Computed values

BaAl2(P2O7)2 (P-1), N on O's site, site 2i at 0.32 0.37 0.24 by r2SCAN with HSE06 band edges -> zero-phonon transition energy for electron capture by the q = 0 defect 4.25 eV, d_FC (electron capture, initial charge state 0) 1.46 eV, mean phonon energy of the q → q − 1 electron-capture transition with q = 0 91 meV, lower-bound Huang-Rhys factor for capture of an electron by the defect with charge 0 16.1, classical ΔE_b for nonradiative electron capture at charge 0 1.33 eV, free-to-bound emission peak (radiative electron capture, initial q = 0) 2.79 eV